Simulation summary

Q: What does r²SCAN give for Co₅Mo [Cmmm, #65] (-1.5% (100) biaxial strain)?
A: The net magnetic moment μ is 1.08 μB per atom.

Task: estimate the HSE06 result for Gd₃Te₂F₄ [I4/mmm, #139].
Answer: net magnetic moment μ 2.41 μB per atom

Q: What does HSE06 give for IrMn3Ag2 [Pm] (-3% biaxial strain in the (001) plane, other dimensions held)?
A: The net magnetic moment μ is 0.70 μB per atom.

Task: estimate the HSE06 result for MnHgH₆ [C2/m, #12].
Answer: net magnetic moment μ 0.38 μB per atom

Task: estimate the HSE06 result for Co₃Si [Pm3̄m, #221] (AFM, alternating (111) planes).
Answer: net magnetic moment μ 0.00 μB per atom

Task: estimate the MS0 result for SnFe₇ [I4/mmm, #139] (in the Fe₇Ge lattice).
Answer: net magnetic moment μ 2.22 μB per atom

Q: What does r²SCAN give for CoRu₂Mn [I4/mmm, #139] (remark: not the ground state)?
A: The net magnetic moment μ is 0.73 μB per atom.

Task: estimate the HISS result for USiS [P4/nmm, #129] (+2.4% (001) biaxial strain).
Answer: net magnetic moment μ 0.66 μB per atom